Computed values

Q: What does r2SCAN with HSE06 band edges give for a vanadium dopant on a Th site in ordered K₁.₅Na₀.₅ThO₃ (space group No. 15) (reduced coordinates (0, 0.25, 0.25), position 4e)?
A: The PL band width W(300 K) for hole capture by the 0 state is 0.64 eV.

Task: estimate the r²SCAN result for LiLa(CO3)2 (space group C2/c) (at 600 K).
Answer: median mean free path of heat-carrying phonons 8.4 nm and median phonon lifetime (heat-carrying modes) 2.5 ps

Q: What does r2SCAN+rVV10 give for Y5Te2 (space group C2/c)?
A: The DOS(E_F) is 0.72 per eV per atom.

Q: What does r2SCAN+U shifted to the HSE06 gap give for PbMn₃(PO₄)₃ (space group No. 74)?
A: The α at 589 nm (direct transitions only) is 14 per μm.

Task: estimate the r2SCAN+U result for Yb2CuOsO6 (space group C2/m).
Answer: EFG V_zz (Os) -13.1 ×10²¹ V/m² and quadrupole asymmetry parameter for osmium 0.44

Q: What does HSE06 give for S 2p3/2 in ordered HgTe₀.₂₅Se₀.₂₅S₀.₅ (space group No. 121)?
A: The binding energy relative to the Fermi level is 160.57 eV.

Q: What does r2SCAN with HSE06 band edges give for an Al dopant on a Hf site (Al_Hf) in ordered Hf₀.₅Ti₀.₅O₂ (space group No. 88) (growth conditions giving the lowest defect formation energy)?
A: The defect formation energy E^f for a mid-gap Fermi level is 0.98 eV.

Q: What does r²SCAN give for the 193Ir Mössbauer spectrum of La2IrGa12 (space group P4/nbm)?
A: The ΔE_Q(Ir) is 0.33 mm/s, the EFG V_zz (Ir) is 2.14 ×10²¹ V/m² and the quadrupole asymmetry parameter for iridium is 0.00.